- Fe3CoPtNi3 in P4mm, Cu substituting for Ni (next to 4 Fe, 4 Ni and 4 Pt), 1 in 12: r²SCAN DOS near EF (about ±0.4 eV) 0.687 states/eV per atom, spin polarization near EF -56.22 %, net magnetic moment of the simulation cell (spin only) 50.55 Bohr magnetons, largest local spin magnetic moment μ_spin 3.064 Bohr magnetons
- orthorhombic Co2NiAgAl4 in Cmmm, no. 65: GGA-PBEsol DOS near EF (about ±0.4 eV) 0.479 states/eV per atom
- Mg2Au4Sn in C2/m, neutral Sn vacancy, 42-atom cell, from the pure elements: r²SCAN (remark: doubtful) defect formation enthalpy ΔHf 0.2 eV
- Sr3Cr2O8 in R-3m, neutral O vacancy (5-fold site), 26-atom cell, from the pure elements: GGA-PBEsol defect formation enthalpy ΔHf 4.2 eV
- Al5P4Sb in Cm, neutral P vacancy (site 3 of 4), 50-atom cell: HISS calculated maximum gap around the Fermi energy 0.848 eV, calculated energy gap between occupied and unoccupied states 0.848 eV, net magnetic moment of the simulation cell (spin only) 1 Bohr magnetons, largest local spin magnetic moment μ_spin 0.127 Bohr magnetons
- tetragonal RuSn2 in I4/mcm, no. 140, lead replacing ruthenium (PbRu), 1-in-8 replacement: GGA-PBEsol DOS near EF (about ±0.4 eV) 0.503 states/eV per atom
- tetragonal RhAg3Zn4 in P4/mmm, no. 123, (110)-oriented surface, d_slab = 6.5 Å: HISS calculated band gap 0.0 eV
- tetragonal YScAs in P4/nmm, no. 129, (101)-oriented surface, d_slab = 10.8 Å: HISS (remark: doubtful: it includes the strain energy of another functional's geometry) surface energy per unit area 1.7 J/m^2